Simulation summary

NiCo₅ (P2/m, no. 10) / DFT-LDA / density of states within about 0.2 eV of the Fermi energy 1.146 states/eV per atom / spin polarization P close to the Fermi level -65.82 % / maximum spin magnetic moment on a single atom 1.616 Bohr magnetons
Re2B (I4/mcm), (101) surface, 3.5 Å film / DFT-LDA / density of states within about 0.2 eV of the Fermi energy 1.053 states/eV per atom
Pt₃Pa (P6₃/mmc, no. 194), (0001) face, 5.0 Å thick film / r2SCAN meta-GGA / density of states within about 0.2 eV of the Fermi energy 0.445 states/eV per atom
Co₂CaAs₂ (I4/mmm, no. 139), (101) face, 7.4 Å thick film / DFT-LDA / density of states within about 0.2 eV of the Fermi energy 0.620 states/eV per atom / maximum spin magnetic moment on a single atom 0.000 Bohr magnetons
ReMoS₄ (Pm, no. 6), two-dimensional structure, 2-layer slab / PBE+SOC / density of states within about 0.2 eV of the Fermi energy 0.486 states/eV per atom
Mo₂WSi₆, slab cut parallel to the (001) plane, ~10 Å slab cut parallel to {100} of the tetragonal parent structure, with Ta occupying the outermost Mo sites / DFT (PBEsol) / density of states within about 0.2 eV of the Fermi energy 0.434 states/eV per atom
argentic oxide (P4₂/mmc, no. 131) / r²SCAN+D3(BJ) / density of states within about 0.2 eV of the Fermi energy 0.425 states/eV per atom / average Fermi velocity 3.650 10⁵ m/s
EuGe2-type calcium disilicide (P-3m1, no. 164) / DFT (PBEsol) / density of states within about 0.2 eV of the Fermi energy 0.190 states/eV per atom / average Fermi velocity 6.422 10⁵ m/s
HfSe, slab cut parallel to the (11-20) plane, approximately 9 Å thick, with Te on the outermost Se sites / LDA+SOC / density of states within about 0.2 eV of the Fermi energy 0.659 states/eV per atom
Ta2NbN3 (P-62c), (10-10) surface, 9.1 Å film / DFT (PBE) / density of states within about 0.2 eV of the Fermi energy 0.474 states/eV per atom
CdCoAs (P4/nmm, no. 129), (100) face, 6.0 Å thick film / DFT (PBE) / density of states within about 0.2 eV of the Fermi energy 0.826 states/eV per atom / maximum spin magnetic moment on a single atom 0.000 Bohr magnetons
RhCo, (100) film, about 8 Å thick ({0001} on the underlying hexagonal axes), with Ru for the outermost Co / r2SCAN meta-GGA / density of states within about 0.2 eV of the Fermi energy 1.233 states/eV per atom / spin polarization P close to the Fermi level 2.87 % / maximum spin magnetic moment on a single atom 2.079 Bohr magnetons
rutile-type palladium difluoride (P4₂/mnm, no. 136), (001) face, 5.2 Å thick film / DFT (PBEsol) / density of states within about 0.2 eV of the Fermi energy 0.880 states/eV per atom
fluorite-type nickel disilicide, (110) face, 9.5 Å thick film / DFT (PBE) / density of states within about 0.2 eV of the Fermi energy 0.319 states/eV per atom
Al₂RhLi (Fm-3m, no. 225), (110) face, 6.4 Å thick film / r2SCAN meta-GGA / density of states within about 0.2 eV of the Fermi energy 0.442 states/eV per atom
CsCl-type FeCo, (110) face, 11.9 Å thick film / vdW-DF / density of states within about 0.2 eV of the Fermi energy 0.626 states/eV per atom / spin polarization P close to the Fermi level -52.86 % / maximum spin magnetic moment on a single atom 2.948 Bohr magnetons
VSeTe (P-3m1, no. 164), two-dimensional structure, 4-layer slab / DFT-LDA (remark: doubtful) / density of states within about 0.2 eV of the Fermi energy 0.608 states/eV per atom / spin polarization P close to the Fermi level -7.27 %
rock-salt tantalum(IV) carbide, (001) face, 13.3 Å thick film / DFT (PBEsol) / density of states within about 0.2 eV of the Fermi energy 0.278 states/eV per atom
Fe3Sn (P63/mmc), (0001) surface, 4.3 Å film / r2SCAN meta-GGA / density of states within about 0.2 eV of the Fermi energy 0.804 states/eV per atom / spin polarization P close to the Fermi level -43.51 % / maximum spin magnetic moment on a single atom 2.855 Bohr magnetons
Fe2O3 (R-3c) / DFT-LDA / density of states within about 0.2 eV of the Fermi energy 0.826 states/eV per atom / spin polarization P close to the Fermi level -96.91 % / maximum spin magnetic moment on a single atom 0.867 Bohr magnetons [lab value: ordered moment = 5 μB (α, corundum, for Fe, approximate, neutron diffraction)]
Sn₂AuPd₂ (P3m1, no. 156) / DFT (PBEsol) / density of states within about 0.2 eV of the Fermi energy 0.335 states/eV per atom
MoNbS₄ (Cm, no. 8), two-dimensional structure, 2-layer slab / r2SCAN meta-GGA / density of states within about 0.2 eV of the Fermi energy 0.456 states/eV per atom
WNbS₄ (Cm, no. 8) / PBE+D3(BJ) / density of states within about 0.2 eV of the Fermi energy 0.449 states/eV per atom
rutile molybdenum(IV) oxide (P4₂/mnm, no. 136), (100) face, 9.3 Å thick film / optB88-vdW (remark: doubtful: the run may have ended in a false, metastable or unconverged electronic or spin state) / density of states within about 0.2 eV of the Fermi energy 0.879 states/eV per atom / spin polarization P close to the Fermi level 6.84 % / maximum spin magnetic moment on a single atom 1.000 Bohr magnetons